Calculated properties

Calculations on Ta(CH3O)5(ads) → Ta(CH3O)4(ads) + CH3O(ads) on Al3Ta(110) (Al termination, Al precoverage 17.2 nm⁻²) (1.86 nm² cell) with harmonic transition-state theory on rev-vdW-DF2 (remark: this method missed its lab check on clean surfaces' barriers; the barrier may be too high, as the path starts above the reactants' lowest state; may be too fast, as any rise to the separated fragments isn't counted) yield a log10 of the forward rate constant in s⁻¹ (200 °C) of 2.3, a log10 of the forward rate constant in s⁻¹ (300 °C) of 3.8, a log10 of the forward rate constant in s⁻¹ (400 °C) of 4.9 and a log10 of the reaction probability per collision from the gas (300 °C) of 0.0.
With harmonic transition-state theory on optB88-vdW//rev-vdW-DF2, we obtain for the reaction Ti(CH3CH(CH3)O)3(NH)* → Ti(CH3CH(CH3)O)2(NH)* + CH3CH(CH3)O* on N/Ti-terminated TiN(100) (remark: the same calculation in rev-vdW-DF2 missed its lab check on barriers) a log10 of the forward rate constant in s⁻¹ (200 °C) of -1.2, a log10 of the forward rate constant in s⁻¹ (300 °C) of 1.2, a log10 of the forward rate constant in s⁻¹ (400 °C) of 3.0 and a log10 of the backward rate constant in s⁻¹ (300 °C, per site at unit coverages) of 8.2.
Calculations on the H-transfer step from adsorbed CH3C(O)CHC(CH2)O to the Ru(0001) surface, CH3C(O)CHC(CH2)O* → CH2C(O)CHC(CH2)O* + H* with harmonic transition-state theory on rev-vdW-DF2 (remark: this method missed its lab check on barriers) yield a log10 of the forward rate constant in s⁻¹ (200 °C) of 11.9, a log10 of the forward rate constant in s⁻¹ (300 °C) of 12.1, a log10 of the forward rate constant in s⁻¹ (400 °C) of 12.2 and a log10 of the backward rate constant in s⁻¹ (300 °C, per site at unit coverages) of 6.6.
With harmonic transition-state theory on r²SCAN+rVV10//rev-vdW-DF2, we obtain for the reaction CH2CHCO* + O* → CHCHCO* + OH* on the Co(0001) surface (remark: the same calculation in rev-vdW-DF2 missed its lab check on barriers) a log10 of the forward rate constant in s⁻¹ (200 °C, per site at unit coverages) of 3.4, a log10 of the forward rate constant in s⁻¹ (300 °C, per site at unit coverages) of 5.1, a log10 of the forward rate constant in s⁻¹ (400 °C, per site at unit coverages) of 6.4 and a log10 of the backward rate constant in s⁻¹ (300 °C, per site at unit coverages) of 5.4.
With harmonic transition-state theory on RPBE//rev-vdW-DF2, we obtain for the reaction MoF2* + H* → MoF* + HF* on the Mo(110) surface (remark: a lower path, on which other bonds change too, may exist) a log10 of the forward rate constant in s⁻¹ (200 °C, per site at unit coverages) of -7.2, a log10 of the forward rate constant in s⁻¹ (300 °C, per site at unit coverages) of -3.4, a log10 of the forward rate constant in s⁻¹ (400 °C, per site at unit coverages) of -0.8 and a log10 of the backward rate constant in s⁻¹ (300 °C, per site at unit coverages) of 8.6.
With harmonic transition-state theory on r²SCAN+rVV10//rev-vdW-DF2, we obtain for Mo(OH)* + H* → Mo* + H2O* on tetragonal MoSi2 (112), Si-terminated surface (remark: the same calculation in rev-vdW-DF2 missed its lab check on barriers; the saddle is only one stage's, and another may be higher; DFT didn't follow the whole path) a log10 of the forward rate constant in s⁻¹ (200 °C, per site at unit coverages) of -6.3, a log10 of the forward rate constant in s⁻¹ (300 °C, per site at unit coverages) of -3.0, a log10 of the forward rate constant in s⁻¹ (400 °C, per site at unit coverages) of -0.6 and a log10 of the backward rate constant in s⁻¹ (300 °C, per site at unit coverages) of 12.5.
Calculations on splitting of chemisorbed Rh(PF3) into a rhodium adatom and adsorbed PF3 on Rh(211) with harmonic transition-state theory on rev-vdW-DF2 (remark: this method missed its lab check on barriers; no saddle, as the path falls straight to the products) yield a log10 of the forward rate constant in s⁻¹ (200 °C) of 11.3, a log10 of the forward rate constant in s⁻¹ (300 °C) of 11.5, a log10 of the forward rate constant in s⁻¹ (400 °C) of 11.6 and a log10 of the backward rate constant in s⁻¹ (300 °C, per site at unit coverages) of 10.9.
Calculations on the reaction TiCpCl* → Ti(Cp)* + Cl* on Al-terminated Al3Ti(110) with harmonic transition-state theory on r²SCAN+rVV10//rev-vdW-DF2 (remark: the same calculation in rev-vdW-DF2 missed its lab check on barriers; may include the slab's own magnetism) yield a log10 of the forward rate constant in s⁻¹ (200 °C) of 10.7, a log10 of the forward rate constant in s⁻¹ (300 °C) of 11.1, a log10 of the forward rate constant in s⁻¹ (400 °C) of 11.3 and a log10 of the backward rate constant in s⁻¹ (300 °C, per site at unit coverages) of 10.0.
Calculations on cyclo[CH(SiCl2)CHCHCHCH](ads) → Cp(ads) + SiCl2(ads) on the mixed Ru/Si-terminated (110) surface of CsCl-structured RuSi with harmonic transition-state theory on r²SCAN+rVV10//rev-vdW-DF2 (remark: the same calculation in rev-vdW-DF2 missed its lab check on barriers) yield a log10 of the forward rate constant in s⁻¹ (200 °C) of 2.0, a log10 of the forward rate constant in s⁻¹ (300 °C) of 4.0, a log10 of the forward rate constant in s⁻¹ (400 °C) of 5.3 and a log10 of the backward rate constant in s⁻¹ (300 °C, per site at unit coverages) of 6.9.
With harmonic transition-state theory on rev-vdW-DF2, we obtain for the formation of AlBr2* and N(CH3)2* from Al(N(CH3)2)Br2* on the Al-terminated γ-TiAl(110) slab (remark: this method missed its lab check on barriers) a log10 of the forward rate constant in s⁻¹ (200 °C) of 4.7, a log10 of the forward rate constant in s⁻¹ (300 °C) of 6.2, a log10 of the forward rate constant in s⁻¹ (400 °C) of 7.3, a log10 of the backward rate constant in s⁻¹ (300 °C, per site at unit coverages) of 8.3 and a log10 of the reaction probability per collision from the gas (300 °C) of 0.0.
With harmonic transition-state theory on r²SCAN+rVV10//rev-vdW-DF2, we obtain for the reaction COH* → OH* + C* on Si-terminated C54-TiSi2(111) (remark: the same calculation in rev-vdW-DF2 missed its lab check on barriers) a log10 of the forward rate constant in s⁻¹ (200 °C) of 9.7, a log10 of the forward rate constant in s⁻¹ (300 °C) of 10.2 and a log10 of the forward rate constant in s⁻¹ (400 °C) of 10.6.
With harmonic transition-state theory on rev-vdW-DF2, we obtain for the elementary step RuH(PF3)* + * → RuH* + PF3* on Al-terminated RuAl(100) (remark: this method missed its lab check on barriers) a log10 of the forward rate constant in s⁻¹ (200 °C) of -5.0, a log10 of the forward rate constant in s⁻¹ (300 °C) of -1.7 and a log10 of the forward rate constant in s⁻¹ (400 °C) of 0.5.
With harmonic transition-state theory on rev-vdW-DF2, we obtain for the reaction SiH3N(CH3)2* → SiH2N(CH3)2* + H* on Ni-terminated δ-Ni2Si(100) (axes b < a < c) precovered with 1.3 iPr-amd per nm² (1.57 nm² cell, iPr-amd: N,N'-diisopropylacetamidinate) (remark: this method missed its lab check on clean surfaces' barriers; the surface itself rearranges; the layer rearranges into a higher form than its reference, and a lower one may exist; may be too fast, as any rise to the separated fragments isn't counted) a log10 of the forward rate constant in s⁻¹ (200 °C) of 10.0, a log10 of the forward rate constant in s⁻¹ (300 °C) of 10.4 and a log10 of the forward rate constant in s⁻¹ (400 °C) of 10.6.
Calculations on the elementary step SiH3SiH2* + * → SiH3* + SiH2* on Si-terminated Mo3Si(110) with harmonic transition-state theory on r²SCAN+rVV10//rev-vdW-DF2 (remark: the same calculation in rev-vdW-DF2 missed its lab check on barriers; an adsorbate has partly split) yield a log10 of the forward rate constant in s⁻¹ (200 °C) of 8.6, a log10 of the forward rate constant in s⁻¹ (300 °C) of 9.4 and a log10 of the forward rate constant in s⁻¹ (400 °C) of 9.9.
With harmonic transition-state theory on r²SCAN+rVV10//rev-vdW-DF2, we obtain for the surface reaction HI(ads) → H(ads) + I(ads) on Al/Rh-terminated RhAl(110) (remark: the same calculation in rev-vdW-DF2 missed its lab check on barriers; the saddle is mainly another motion than the bond's breaking) a log10 of the forward rate constant in s⁻¹ (200 °C) of 12.2, a log10 of the forward rate constant in s⁻¹ (300 °C) of 12.2, a log10 of the forward rate constant in s⁻¹ (400 °C) of 12.2, a log10 of the backward rate constant in s⁻¹ (300 °C, per site at unit coverages) of -5.0 and a log10 of the reaction probability per collision from the gas (300 °C) of 0.0.
With harmonic transition-state theory on r²SCAN+rVV10//rev-vdW-DF2, we obtain for the splitting of surface-bound Mo(NH3)Cl3 into surface-bound Mo(NH2)Cl3 and one hydrogen adatom on the (001) face of beta-Mo2N terminated by molybdenum and nitrogen (remark: the same calculation in rev-vdW-DF2 missed its lab check on barriers; may include the slab's own magnetism) a log10 of the forward rate constant in s⁻¹ (200 °C) of 6.4, a log10 of the forward rate constant in s⁻¹ (300 °C) of 7.4, a log10 of the forward rate constant in s⁻¹ (400 °C) of 8.1 and a log10 of the backward rate constant in s⁻¹ (300 °C, per site at unit coverages) of -1.8.